DFT results

[ωB97M-V//r2SCAN+rVV10] methylated amorphous SiO₂ with 2.8 × 10¹⁴ Si-CH₃/cm² and 1.4 × 10¹⁴ OH/cm² (SiOCH model), reaction PH3 → PH2* + H* (with the H going to the surface's O, opening one of the surface's Si-O bonds), 1.45 nm² of surface per supercell (remark: r2SCAN+rVV10 missed its lab check on barriers; a lower path may exist; one patch of a glass that a learned potential made; the slab may have a lower form): E_TS − E_IS, with the adsorbed state as initial state (IS) = 2.99 eV, ΔE‡ relative to the separated reactants = 2.57 eV